{"compound": "CaRh4Ge2", "space_group": "P42/mnm", "method": "r²SCAN", "absorption of a small sphere in water (400 to 700 nm) [μm²/μm³]": 13, "absorption of a small sphere in water (700 to 1350 nm) [μm²/μm³]": 4.2}
{"compound": "YSc₂MgGa₄", "space_group": "#166", "method": "r²SCAN", "absorption of a small sphere in water (400 to 700 nm) [μm²/μm³]": 14, "absorption of a small sphere in water (700 to 1350 nm) [μm²/μm³]": 4.7}
{"compound": "Mg2Pd4SnSb", "space_group": "R-3m", "method": "r²SCAN", "absorption of a small sphere in water (400 to 700 nm) [μm²/μm³]": 22, "absorption of a small sphere in water (700 to 1350 nm) [μm²/μm³]": 7.4}
{"compound": "CaPdAs₂", "space_group": "#63", "method": "r²SCAN", "absorption of a small sphere in water (400 to 700 nm) [μm²/μm³]": 23, "absorption of a small sphere in water (700 to 1350 nm) [μm²/μm³]": 7.3}
{"compound": "Sc₃TiCo₄", "space_group": "#123", "method": "r²SCAN", "absorption of a small sphere in water (400 to 700 nm) [μm²/μm³]": 10, "absorption of a small sphere in water (700 to 1350 nm) [μm²/μm³]": 6.8}
{"compound": "TiRh₄Zn₂Si", "space_group": "#123", "method": "r²SCAN", "absorption of a small sphere in water (400 to 700 nm) [μm²/μm³]": 9.2, "absorption of a small sphere in water (700 to 1350 nm) [μm²/μm³]": 4.5}
{"compound": "Zr₃NbTe₈", "space_group": "#166", "method": "r²SCAN+rVV10", "absorption of a small sphere in water (400 to 700 nm) [μm²/μm³]": 17, "absorption of a small sphere in water (700 to 1350 nm) [μm²/μm³]": 8.4}
{"compound": "Ti2AgAu", "space_group": "Pmma", "method": "r²SCAN", "absorption of a small sphere in water (400 to 700 nm) [μm²/μm³]": 15, "absorption of a small sphere in water (700 to 1350 nm) [μm²/μm³]": 3.6}
{"compound": "BaPdAg2In4", "space_group": "R-3m", "method": "r²SCAN", "absorption of a small sphere in water (400 to 700 nm) [μm²/μm³]": 18, "absorption of a small sphere in water (700 to 1350 nm) [μm²/μm³]": 5.1}
{"compound": "Au₄In₃Sn₃", "space_group": "#156", "method": "r²SCAN", "absorption of a small sphere in water (400 to 700 nm) [μm²/μm³]": 10, "absorption of a small sphere in water (700 to 1350 nm) [μm²/μm³]": 2.5}
{"compound": "Ca₅Au₄Zn", "space_group": "#123", "method": "r²SCAN", "absorption of a small sphere in water (400 to 700 nm) [μm²/μm³]": 41, "absorption of a small sphere in water (700 to 1350 nm) [μm²/μm³]": 4.0}
{"compound": "CuAu₄Zn₄", "space_group": "#139", "method": "r²SCAN", "absorption of a small sphere in water (400 to 700 nm) [μm²/μm³]": 19, "absorption of a small sphere in water (700 to 1350 nm) [μm²/μm³]": 1.7}
{"compound": "MoNi₂Rh", "space_group": "#62", "method": "r²SCAN", "absorption of a small sphere in water (400 to 700 nm) [μm²/μm³]": 6.3, "absorption of a small sphere in water (700 to 1350 nm) [μm²/μm³]": 2.6}
{"compound": "Sc₃Co₂In", "space_group": "#123", "method": "r²SCAN", "absorption of a small sphere in water (400 to 700 nm) [μm²/μm³]": 12, "absorption of a small sphere in water (700 to 1350 nm) [μm²/μm³]": 7.3}
{"compound": "Y₂RhSe", "space_group": "#63", "method": "r²SCAN", "absorption of a small sphere in water (400 to 700 nm) [μm²/μm³]": 19, "absorption of a small sphere in water (700 to 1350 nm) [μm²/μm³]": 7.8}
{"compound": "SrGa₂Al₆", "space_group": "#123", "method": "r²SCAN", "absorption of a small sphere in water (400 to 700 nm) [μm²/μm³]": 6.8, "absorption of a small sphere in water (700 to 1350 nm) [μm²/μm³]": 2.5}